Simulation summary

Within rev-vdW-DF2, an ordered monolayer of the carboxylic acid C13H26O2 (R-COOH → RCOO* + ½ H2, R = dodecyl) on bare Re(0001) (5.08 molecules per nm², 1 per cell) (remark: this kind of calculation missed its lab check; such tilts were far too large) is found to have a tail tilt angle θ from the surface normal of 32 °.
Within rev-vdW-DF2, an ordered monolayer of the aminosilane C14H16F17NSi (O-H* + R-SiMe2(NMe2) → O-SiMe2R* + HNMe2, R = 1H,1H,2H,2H-perfluorodecyl) on Si(111), with one OH on each top Si atom (2.61 molecules per nm², 1 per cell) (remark: this kind of calculation missed its lab check; such tilts were far too large) is found to have a tail tilt angle θ from the surface normal of 35 °.